Calculated properties

formula  symmetry  system  experiment  theory  remark  result
Cr2CoAl  F-43m  (110) surface, 8.1 Å film  -  MACE-MPA-0 (machine-learned potential)  -  surface energy γ 2.10 J/m2
InAl3P2As2  #6  -  -  PBE0  -  calculated E_g 2.92 eV
C15 TaV2  Fd-3m  neutral N interstitial, 24-atom cell, Ta-rich  -  r2SCAN+SOC  doubtful: it includes the strain energy of another functional's geometry  E_form -2.01 eV
zirconium tin oxide (ZrSn3O8)  #121  -  -  revPBE  doubtful: it includes the strain energy of another functional's geometry  E_form -1.78 eV atom⁻¹
Ag4BrI3  P3m1  -  -  PBEsol  -  cell parameter a 4.518 angstrom; lattice constant c 14.65 angstrom
wurtzite ZnTe  P63mc  (10-10) surface, 15.1 Å film  ZnTe (F-43m): surface energy = 0.56 J/m² ((110) face, fracture energy, fracture experiments)  Stillinger-Weber (force field)  -  surface energy γ 0.62 J/m2
titanium chromium aluminum carbide (TiCrAlC)  #164  (10-10) surface, 12.8 Å thick  -  PBE  doubtful  N(E) within ~0.2 eV of E_F 0.818 states/eV per atom
Heusler FeCo2Si(110) surface  -  4.0 Å thick  -  PET-OMat-S (machine-learned potential)  -  surface energy γ 1.95 J/m2